DFT results

The (110) facet of Co4Pt3Pd2Ni intermetallic [#123] (film 5.6 angstroms in thickness) was studied in HSE06 (remark: doubtful: the cells may be in different spin or electronic states, so their differences needn't come from the stated change), where its net magnetization equals 1.22 Bohr magnetons per atom.
RuFe5Ti3Si2Ge [#8] was studied in WC (remark: doubtful: it includes the strain energy of another functional's geometry), where its formation energy per atom equals -0.68 eV per atom.
NiV2O6 [Amm2] was studied in HSE06, where its theoretical electronic band gap equals 3.19 eV.
The (110) facet of Ag2CaTeSe4 [#74] (film 14.1 angstroms in thickness) was studied in r2SCAN, where its density of electronic states g(E) within roughly 0.2 eV on either side of the Fermi level equals 0.150 states/eV per atom.
In2Te5(I) [Cc] was studied in PBEsol+D3 (remark: doubtful: it includes the strain energy of another functional's geometry), where its formation energy per atom equals -0.19 eV per atom. In the lab, In2Te5 (phase not stated) shows a formation enthalpy of -0.2596 eV/atom (298.15 K).
Within PBEsol, a V_Co[0] center in Fe3CoPd4 intermetallic [#12] (32 atoms per supercell) is found to have a mean outward NN displacement Δr around the defect of -0.001 Å and a maximum host-atom displacement of 0.049 Å.
rubidium sodium cadmium selenide (RbNaCdSe2) [#66] was studied in vdW-DF-cx, where its theoretical electronic band gap equals 1.46 eV.
Within TM, a F_O center in cupric oxide [#131] (doped with 25% fluorine) is found to have a density of electronic states g(E) within roughly 0.4 eV on either side of the Fermi level of 0.683 states/eV per atom.
P substituting for B in Ni3Zn2B [C2/m] (1 in 6) was studied in r2SCAN, where its unit cell dimension a equals 16.84 Å, its b equals 2.642 Å, its lattice parameter c equals 6.149 Å, its avg. dopant–NN distance (7 neighbors) equals 2.162 Å and its atomic volume change ΔΩ/Ω_0 equals 2.128 %.
An Ir_Zn[0] center in Ca2Ir4ZnGa3 intermetallic [#115] (40 atoms per supercell) was studied in r2SCAN, where its density of electronic states g(E) within roughly 0.4 eV on either side of the Fermi level equals 0.445 states/eV per atom.
rubidium sodium tantalum selenide (RbNa2TaSe4) [#121] was studied in BEEF-vdW, where its theoretical min. direct gap equals 2.066 eV.
A V_Ba[0] center in barium gold gallium germanide (Ba2Au4GaGe3) [#115] (30-atom cell, μ_i = μ_i(pure element)) was studied in PET-OMat-S (machine-learned potential), where its defect formation energy equals 3.24 eV.
A sheet of CdBr2 [R-3m] (1 layer) was studied in MVS (remark: doubtful), where its directional harmonic mean hole mass ⟨1/m_h*⟩⁻¹ equals 1.081 m_0.
The (10-10) facet of silver copper fluoride (AgCuF6) [#148] (film 4.5 angstroms in thickness) was studied in HSE06, where its EA equals 8.02 eV.
Zr3NbC2N2 [R-3m] was studied in HSE12, where its density of electronic states g(E) within roughly 0.2 eV on either side of the Fermi level equals 0.260 states/eV per atom.
A Rh_Li[0] center in lithium scandium rhodium antimonide (LiScRhSb) [#216] (64-atom cell, μ_i = μ_i(pure element)) was studied in PBEsol, where its defect formation energy equals 1.08 eV.
Sn6As2PSe6 [C2/m] was studied in rev-vdW-DF2, where its density of electronic states g(E) within roughly 0.4 eV on either side of the Fermi level equals 0.293 states/eV per atom and its energy relative to the composition-weighted average of Sn2PSe2 and Sn2AsSe2 in their R-3m forms equals 1.224 meV atom⁻¹.
AsNF2 [#36] was studied in PBEsol+D3(BJ), where its B_0 equals 28 GPa.
A W_V center in a sheet of vanadium platinum selenide (VPtSe4) (site fraction 1/6) was studied in WC (remark: doubtful: it includes the strain energy of another functional's geometry), where its substitution energy E_sub equals 1.77 eV.
The (001) surface of LaPdSn2 [Cmcm] (6.9 Å film) was studied in HSE06, where its theoretical electronic band gap equals 0.00 eV.
Within HISS, a Cd_Ta center in L12 Ir3Ta (site fraction 1/8) is found to have a density of electronic states g(E) within roughly 0.4 eV on either side of the Fermi level of 0.249 states/eV per atom.
Zr3NbRu intermetallic [#160] was studied in r2SCAN, where its formation energy per atom equals -0.25 eV per atom.
Zr2Mn2AgLiS8 [#44] was studied in r2SCAN (remark: not the ground state), where its formation energy per atom equals -1.28 eV per atom.
Within rev-vdW-DF2, lithium gold sulfide (LiAuS2) [#12] (remark: doubtful: it includes the strain energy of another functional's geometry) is found to have a formation energy per atom of -0.60 eV per atom.
Within rVV10, a two-dimensional (2D) nanosheet of niobium titanium tin sulfide (NbTi2SnS8) [#5] (3 ML) is found to have a cleaving energy of 0.39 J m⁻².
Within r2SCAN, the (010) facet of lead cadmium selenide (Pb5CdSe6) [#12] (film 12.8 angstroms in thickness) is found to have a surface formation energy of 0.34 J m⁻².
Within PET-MAD-S 1.6 (machine-learned potential), CdCa2PAs [#36] is found to have a volume per atom of 24.6 Å³ per atom.
Within PET-MAD-S 1.6 (machine-learned potential), Y3Rh2In intermetallic [#123] is found to have a formation energy per atom of -0.82 eV per atom.
Within HISS, a V_Sn[0] center (next to 3 Ge and 1 Si) in Sn5Ge6Si5 [#156] (64 atoms per supercell) is found to have a density of electronic states g(E) within roughly 0.4 eV on either side of the Fermi level of 0.098 states/eV per atom.
Within r2SCAN, a P_O center (next to 2 Ca and 2 Sn) in perovskite calcium stannate (site fraction 1/24) is found to have a net spin magnetic moment per cell of 1 Bohr magnetons and a highest spin moment of any atom of 0.493 Bohr magnetons.
Within HSE06, a Hg_Al center (site 1 of 2) in CuAl3 intermetallic [#139] (site fraction 1/24) is found to have a substitution energy E_sub of 0.38 eV.
An Ag_W center in alpha-tungsten diphosphide (site fraction 1/12) was studied in r2SCAN+SOC (remark: doubtful: it includes the strain energy of another functional's geometry), where its substitution energy E_sub equals 3.38 eV.